Calculated properties

HISS gives the (010) surface plane of MgBeSe2 (space group Cm, monoclinic) (7.7 Å film) a calculated energy gap of 4.33 eV.

BEEF-vdW predicts that the (10-10) surface of Ti3IrCo2 (space group P-3m1) (11.0 Å film) has a calculated energy gap of 0.00 eV.

HSE06 gives CdSn5S6 (space group C2/m, monoclinic) a calculated energy gap of 0.56 eV.

HSE06 predicts that Ni4Cu5 (space group I4/mmm, tetragonal) has a calculated energy gap of 0.00 eV.

HSE06 predicts that Y3ScPt4Ag4 (space group Cm, monoclinic) has a calculated energy gap of 0.00 eV.

r2SCAN gives Ni2Sn (space group P63/mmc) a calculated energy gap of 0.00 eV.

HSEsol predicts that the (110) surface of Ba2Zr3O8 (space group C2/m) (11.5 Å film) has a calculated energy gap of 5.02 eV.

r2SCAN+D4 predicts that MgCd2Cl6 (space group C2/m, monoclinic) has a calculated energy gap of 4.45 eV.

HSE06 predicts that the (110) surface plane of Nb2CrRuN2 (space group P4mm, tetragonal) (4.3 Å film) has a calculated energy gap of 0.00 eV.

WC predicts that Ca3N2 (space group R-3c, rhombohedral) has a calculated energy gap of 0.83 eV. In the lab, Ca3N2 (α, anti-bixbyite, Ia-3) shows a band gap of 1.55 eV.

LDA (VWN) gives SrRhCoSi2 (space group I-4m2, tetragonal) a calculated energy gap of 0.00 eV.

HLE17 predicts that AgAsS (space group Pnma, orthorhombic) has a calculated energy gap of 0.53 eV.

r2SCAN predicts that CuFeCoGe2 (space group Pmma, orthorhombic) has a calculated energy gap of 0.00 eV.

r2SCAN gives the (010) surface plane of LaRh6In5 (space group Cmmm, orthorhombic) (20.4 Å film) a calculated energy gap of 0.00 eV.

PBEsol predicts that the (010) surface plane of Sc4ZrN5 (space group Immm, orthorhombic) (6.7 Å film) has a calculated energy gap of 0.00 eV.

MS2 gives Ca3MgMo4O16 (space group C2) a calculated energy gap of 2.97 eV.

HSE06 gives the (100) surface plane of La2NiGaSi2 (space group Imm2, orthorhombic) (4.1 Å film) a calculated energy gap of 0.00 eV.

HISS gives the (010) surface plane of Bi3AsSe2 (space group C2/c, monoclinic) (6.9 Å film) a calculated energy gap of 0.00 eV.

HSE06 predicts that Ti4AuZn (space group P4/mmm, tetragonal) has a calculated energy gap of 0.00 eV.

LDA predicts that YCu4 (space group I4/mmm, tetragonal) has a calculated energy gap of 0.00 eV.

evGW@r2SCAN gives Pb8Mg2Te5SSe4 (space group Amm2, orthorhombic) a calculated energy gap of 0.74 eV.

DSH predicts that RbK2Br3 (space group P-3m1, trigonal) has a calculated energy gap of 7.97 eV.

HSE06 gives the (100) surface plane of Nb2Rh (space group I4/mcm, tetragonal) (9.3 Å film) a calculated energy gap of 0.00 eV.

LDA predicts that LaAuAl6 (space group P4/mmm) has a calculated energy gap of 0.00 eV.